Computed values

crystal & system & method & remark & initial-state C 1s binding-energy shift from the perfect crystal (mean over 2 atoms 2.0 Å from the defect's centre, the lower in value of 2 sorts there) [eV] & initial-state C 1s binding-energy shift from the perfect crystal (one atom 2.0 Å from the defect's centre, the higher in value of 2 sorts there) [eV] & initial-state Si 2p binding-energy shift from the perfect crystal (mean over 2 atoms 2.4 Å from the defect's centre) [eV] & initial-state Si 2p binding-energy shift from the perfect crystal (mean over 2 atoms 2.7 Å from the defect's centre) [eV] & initial-state C 1s binding-energy shift from the perfect crystal (one atom 2.9 Å from the defect's centre, the lower in value of 2 sorts there) [eV] & initial-state C 1s binding-energy shift from the perfect crystal (mean over 2 atoms 2.9 Å from the defect's centre, the higher in value of 2 sorts there) [eV] \\
\hline
4H-silicon carbide & substitutional Ti impurity at the Si site complexed with F at an interstitial site, polytype 4H, defect charge -1, Si position with 4-fold C coordination at 1.89-1.90 Å & r2SCAN meta-GGA & such values missed their lab check & -1.05 & -0.78 & -0.21 & -0.33 & -0.77 & -0.52 \\